Simulation summary

Formula  Space group  Case  measured  Functional  Remark  Result
Co-Cu-Ti compound CoCu<sub>2</sub>Ti<sub>4</sub>  R-3m, #166  -  -  EAM (force field)  doubtful: it relaxed to a cell whose proportions differ from the given one's by over 8%  single-crystal elastic constant C44 36.77 GPa; Poisson's ratio ν<sub>H</sub> in the Hill approximation 0.347; longitudinal sound velocity v<sub>l</sub> (polycrystalline) 5.112 km s⁻¹; speed of sound (shear waves, polycrystal) 2.472 km s⁻¹; Debye temperature from elastic constants 333.6 K
Zr<sub>6</sub>SiAs<sub>2</sub>  P-62m, #189  -  -  PET-OMAD-S (machine-learned potential)  -  single-crystal elastic constant C44 70.88 GPa; Poisson's ratio ν<sub>H</sub> in the Hill approximation 0.287; longitudinal sound velocity v<sub>l</sub> (polycrystalline) 5.382 km s⁻¹; speed of sound (shear waves, polycrystal) 2.941 km s⁻¹; Debye temperature from elastic constants 364.1 K
TiNb<sub>5</sub>B<sub>3</sub> (titanium niobium boride)  R3, #146  -  -  PET-OMat-S (machine-learned potential)  -  single-crystal elastic constant C44 33.82 GPa; Poisson's ratio ν<sub>H</sub> in the Hill approximation 0.380; longitudinal sound velocity v<sub>l</sub> (polycrystalline) 5.747 km s⁻¹; speed of sound (shear waves, polycrystal) 2.531 km s⁻¹; Debye temperature from elastic constants 347.3 K
Li-Ti-Ir-Sn compound LiTiIrSn  F-43m, #216  -  -  HSE06  -  single-crystal elastic constant C44 106.0 GPa; Poisson's ratio ν<sub>H</sub> in the Hill approximation 0.289; longitudinal sound velocity v<sub>l</sub> (polycrystalline) 5.231 km s⁻¹; speed of sound (shear waves, polycrystal) 2.850 km s⁻¹; Debye temperature from elastic constants 381.7 K
TiPtSi  P-62m  -  -  SevenNet-l3i5 (machine-learned potential)  -  single-crystal elastic constant C44 77.67 GPa; Poisson's ratio ν<sub>H</sub> in the Hill approximation 0.342; longitudinal sound velocity v<sub>l</sub> (polycrystalline) 5.185 km s⁻¹; speed of sound (shear waves, polycrystal) 2.543 km s⁻¹; Debye temperature from elastic constants 344.9 K
Ba<sub>2</sub>HfSe<sub>4</sub> (barium hafnium selenide)  I4/mmm, #139  -  -  PET-MAD-S 1.6 (machine-learned potential)  -  single-crystal elastic constant C44 18.91 GPa; Poisson's ratio ν<sub>H</sub> in the Hill approximation 0.277; longitudinal sound velocity v<sub>l</sub> (polycrystalline) 3.751 km s⁻¹; speed of sound (shear waves, polycrystal) 2.084 km s⁻¹; Debye temperature from elastic constants 219.7 K
Ti3MoC4  I4/mmm  -  -  PET-OMAD-S (machine-learned potential)  -  single-crystal elastic constant C44 131.0 GPa; Poisson's ratio ν<sub>H</sub> in the Hill approximation 0.248; longitudinal sound velocity v<sub>l</sub> (polycrystalline) 8.975 km s⁻¹; speed of sound (shear waves, polycrystal) 5.198 km s⁻¹; Debye temperature from elastic constants 799.8 K
Li9NO3  Pm-3m  -  -  PBEsol  -  single-crystal elastic constant C44 64.51 GPa; 50th-percentile optical transition energy 7.548 eV; Poisson's ratio ν<sub>H</sub> in the Hill approximation 0.161; longitudinal sound velocity v<sub>l</sub> (polycrystalline) 9.072 km s⁻¹; speed of sound (shear waves, polycrystal) 5.767 km s⁻¹; Debye temperature from elastic constants 936.7 K
Ba<sub>2</sub>Al<sub>2</sub>O<sub>5</sub> (barium aluminum oxide)  P4/mmm, #123  at 20 gigapascals  -  rigid-ion Morse (force field)  -  single-crystal elastic constant C44 96.67 GPa; Poisson's ratio ν<sub>H</sub> in the Hill approximation 0.396; longitudinal sound velocity v<sub>l</sub> (polycrystalline) 6.598 km s⁻¹; speed of sound (shear waves, polycrystal) 2.740 km s⁻¹; Debye temperature from elastic constants 404.9 K
B2PSb  P3m1  -  -  PET-MAD-S 1.6 (machine-learned potential)  -  single-crystal elastic constant C44 87.37 GPa; Poisson's ratio ν<sub>H</sub> in the Hill approximation 0.191; estimated Vickers hardness (empirical correlation) 15.99 GPa; longitudinal sound velocity v<sub>l</sub> (polycrystalline) 7.525 km s⁻¹; speed of sound (shear waves, polycrystal) 4.652 km s⁻¹; Debye temperature from elastic constants 622.2 K
WAu7  I4/mmm  -  -  EAM (force field)  doubtful: it relaxed to a cell whose proportions differ from the given one's by over 8%  single-crystal elastic constant C44 44.98 GPa; Poisson's ratio ν<sub>H</sub> in the Hill approximation 0.420; longitudinal sound velocity v<sub>l</sub> (polycrystalline) 3.261 km s⁻¹; speed of sound (shear waves, polycrystal) 1.208 km s⁻¹; Debye temperature from elastic constants 158.1 K
BaPtIrSi<sub>2</sub> (barium platinum iridium silicide)  I-4m2, #119  -  -  MACE-MPA-0 (machine-learned potential)  doubtful: it relaxed to a cell whose proportions differ from the given one's by over 8%  single-crystal elastic constant C44 44.56 GPa; Poisson's ratio ν<sub>H</sub> in the Hill approximation 0.267; longitudinal sound velocity v<sub>l</sub> (polycrystalline) 3.512 km s⁻¹; speed of sound (shear waves, polycrystal) 1.979 km s⁻¹; Debye temperature from elastic constants 236.1 K
Eu-Bi compound Eu<sub>3</sub>Bi<sub>2</sub>  R-3c, #167  -  -  MACE-MPA-0 (machine-learned potential)  doubtful: it relaxed to a cell whose proportions differ from the given one's by over 8%  single-crystal elastic constant C44 11.81 GPa; Poisson's ratio ν<sub>H</sub> in the Hill approximation 0.410; longitudinal sound velocity v<sub>l</sub> (polycrystalline) 2.306 km s⁻¹; speed of sound (shear waves, polycrystal) 0.900 km s⁻¹; Debye temperature from elastic constants 85.79 K
ScSbGa<sub>2</sub>O<sub>6</sub>  R3, #146  -  -  MACE-MPA-0 (machine-learned potential)  -  single-crystal elastic constant C44 31.07 GPa; Poisson's ratio ν<sub>H</sub> in the Hill approximation 0.375; longitudinal sound velocity v<sub>l</sub> (polycrystalline) 5.140 km s⁻¹; speed of sound (shear waves, polycrystal) 2.297 km s⁻¹; Debye temperature from elastic constants 339.8 K
Ag-Au compound Ag<sub>9</sub>Au  P4/m, #83  -  -  EAM (force field)  -  single-crystal elastic constant C44 47.94 GPa; Poisson's ratio ν<sub>H</sub> in the Hill approximation 0.364; longitudinal sound velocity v<sub>l</sub> (polycrystalline) 3.576 km s⁻¹; speed of sound (shear waves, polycrystal) 1.653 km s⁻¹; Debye temperature from elastic constants 215.6 K
Sn<sub>2</sub>Ge<sub>3</sub>C  P3m1, #156  -  -  MACE-MPA-0 (machine-learned potential)  -  single-crystal elastic constant C44 21.30 GPa; Poisson's ratio ν<sub>H</sub> in the Hill approximation 0.336; estimated Vickers hardness (empirical correlation) 3.450 GPa; longitudinal sound velocity v<sub>l</sub> (polycrystalline) 4.023 km s⁻¹; speed of sound (shear waves, polycrystal) 2.002 km s⁻¹; Debye temperature from elastic constants 236.2 K
Mo-Co-Cu compound Mo<sub>3</sub>Co<sub>2</sub>Cu<sub>3</sub>  R32, #155  constrained to the Mo<sub>3</sub>Rh<sub>2</sub>Cu<sub>3</sub> lattice  -  MACE-MPA-0 (machine-learned potential)  -  single-crystal elastic constant C44 58.19 GPa; Poisson's ratio ν<sub>H</sub> in the Hill approximation 0.310; longitudinal sound velocity v<sub>l</sub> (polycrystalline) 4.830 km s⁻¹; speed of sound (shear waves, polycrystal) 2.535 km s⁻¹; Debye temperature from elastic constants 348.1 K
TaRuFeIn  F-43m  -  -  vdW-DF3-opt2  -  single-crystal elastic constant C44 110.5 GPa; Poisson's ratio ν<sub>H</sub> in the Hill approximation 0.298; longitudinal sound velocity v<sub>l</sub> (polycrystalline) 5.379 km s⁻¹; speed of sound (shear waves, polycrystal) 2.886 km s⁻¹; Debye temperature from elastic constants 389.2 K
Y-Hf-Pt compound Y<sub>4</sub>HfPt<sub>5</sub>  P4/mmm, #123  -  -  MACE-MPA-0 (machine-learned potential)  -  single-crystal elastic constant C44 33.61 GPa; Poisson's ratio ν<sub>H</sub> in the Hill approximation 0.365; longitudinal sound velocity v<sub>l</sub> (polycrystalline) 3.665 km s⁻¹; speed of sound (shear waves, polycrystal) 1.691 km s⁻¹; Debye temperature from elastic constants 206.1 K
Li<sub>2</sub>ReCl<sub>6</sub> (lithium rhenium chloride)  P-31m, #162  constrained to the Li<sub>2</sub>ReBr<sub>6</sub> lattice  -  r2SCAN+rVV10  -  single-crystal elastic constant C44 1.57 GPa; highest spin magnetic moment among all atomic sites 2.100 μB; Poisson's ratio ν<sub>H</sub> in the Hill approximation 0.091
Ta-Ti-W-Co compound TaTiW<sub>2</sub>Co<sub>8</sub>  P3m1, #156  -  -  PET-OMat-S (machine-learned potential)  -  single-crystal elastic constant C44 73.19 GPa; Poisson's ratio ν<sub>H</sub> in the Hill approximation 0.301; longitudinal sound velocity v<sub>l</sub> (polycrystalline) 5.389 km s⁻¹; speed of sound (shear waves, polycrystal) 2.874 km s⁻¹; Debye temperature from elastic constants 415.3 K
Hg<sub>3</sub>BeS<sub>2</sub>Te<sub>2</sub>  R3m, #160  constrained to the BeCd<sub>3</sub>S<sub>2</sub>Te<sub>2</sub> lattice  -  PBEsol  -  single-crystal elastic constant C44 10.55 GPa; Poisson's ratio ν<sub>H</sub> in the Hill approximation 0.379; longitudinal sound velocity v<sub>l</sub> (polycrystalline) 3.210 km s⁻¹; speed of sound (shear waves, polycrystal) 1.415 km s⁻¹; Debye temperature from elastic constants 160.2 K
Be<sub>3</sub>HgSe<sub>4</sub> (beryllium mercury selenide)  P-43m, #215  -  -  LDA  -  single-crystal elastic constant C44 43.03 GPa; Poisson's ratio ν<sub>H</sub> in the Hill approximation 0.301; longitudinal sound velocity v<sub>l</sub> (polycrystalline) 4.564 km s⁻¹; speed of sound (shear waves, polycrystal) 2.437 km s⁻¹; Debye temperature from elastic constants 303.2 K
ordered In<sub>0.4</sub>Al<sub>0.6</sub>P  R3m, #160  -  -  GFN1-xTB (tight binding)  -  single-crystal elastic constant C44 26.52 GPa; Poisson's ratio ν<sub>H</sub> in the Hill approximation 0.307; estimated Vickers hardness (empirical correlation) 4.585 GPa; longitudinal sound velocity v<sub>l</sub> (polycrystalline) 5.744 km s⁻¹; speed of sound (shear waves, polycrystal) 3.030 km s⁻¹; Debye temperature from elastic constants 352.8 K
ScAg<sub>2</sub>O<sub>4</sub> (scandium silver oxide)  I4<sub>1</sub>/a, #88  -  -  SevenNet-l3i5 (machine-learned potential)  -  single-crystal elastic constant C44 17.43 GPa; Poisson's ratio ν<sub>H</sub> in the Hill approximation 0.398; longitudinal sound velocity v<sub>l</sub> (polycrystalline) 5.230 km s⁻¹; speed of sound (shear waves, polycrystal) 2.152 km s⁻¹; Debye temperature from elastic constants 316.1 K
Sc4FeZnAlGa  R3m  -  -  PET-OMat-S (machine-learned potential)  -  single-crystal elastic constant C44 35.48 GPa; Poisson's ratio ν<sub>H</sub> in the Hill approximation 0.261; longitudinal sound velocity v<sub>l</sub> (polycrystalline) 5.312 km s⁻¹; speed of sound (shear waves, polycrystal) 3.021 km s⁻¹; Debye temperature from elastic constants 380.4 K
Mg-Zr-Ir-Al compound MgZrIrAl  F-43m, #216  -  -  LDA  -  single-crystal elastic constant C44 111.5 GPa; Poisson's ratio ν<sub>H</sub> in the Hill approximation 0.309; longitudinal sound velocity v<sub>l</sub> (polycrystalline) 5.395 km s⁻¹; speed of sound (shear waves, polycrystal) 2.836 km s⁻¹; Debye temperature from elastic constants 374.5 K
RuFe2AlC  P4/mmm  -  -  MACE-MPA-0 (machine-learned potential)  -  single-crystal elastic constant C44 90.36 GPa; Poisson's ratio ν<sub>H</sub> in the Hill approximation 0.257; longitudinal sound velocity v<sub>l</sub> (polycrystalline) 6.644 km s⁻¹; speed of sound (shear waves, polycrystal) 3.800 km s⁻¹; Debye temperature from elastic constants 558.1 K
TiNi4In3  I4/mmm  -  -  MACE-MPA-0 (machine-learned potential)  -  single-crystal elastic constant C44 55.72 GPa; Poisson's ratio ν<sub>H</sub> in the Hill approximation 0.355; longitudinal sound velocity v<sub>l</sub> (polycrystalline) 4.531 km s⁻¹; speed of sound (shear waves, polycrystal) 2.150 km s⁻¹; Debye temperature from elastic constants 291.6 K
Co-Ni-Al compound CoNiAl<sub>2</sub>  Fm-3m, #225  -  -  HSE06  -  single-crystal elastic constant C44 125.9 GPa; highest spin magnetic moment among all atomic sites 1.461 μB; Poisson's ratio ν<sub>H</sub> in the Hill approximation 0.227; longitudinal sound velocity v<sub>l</sub> (polycrystalline) 6.920 km s⁻¹; speed of sound (shear waves, polycrystal) 4.114 km s⁻¹; Debye temperature from elastic constants 593.9 K
CdPb<sub>4</sub>S<sub>4</sub>Se  R3m, #160  -  -  MACE-MPA-0 (machine-learned potential)  -  single-crystal elastic constant C44 25.26 GPa; Poisson's ratio ν<sub>H</sub> in the Hill approximation 0.322; longitudinal sound velocity v<sub>l</sub> (polycrystalline) 3.195 km s⁻¹; speed of sound (shear waves, polycrystal) 1.638 km s⁻¹; Debye temperature from elastic constants 183.4 K
hafnium nitride (HfN)  P6<sub>3</sub>/mmc, #194  P63/mmc starting geometry  HfN (NaCl type, Fm-3m): Debye temperature = 291 K (298 K, diffraction, X-ray Debye-Waller factors); HfN (cubic, Fm-3m): Poisson's ratio = 0.25  MACE-MPA-0 (machine-learned potential)  -  single-crystal elastic constant C44 124.8 GPa; Poisson's ratio ν<sub>H</sub> in the Hill approximation 0.270; longitudinal sound velocity v<sub>l</sub> (polycrystalline) 5.840 km s⁻¹; speed of sound (shear waves, polycrystal) 3.279 km s⁻¹; Debye temperature from elastic constants 478.9 K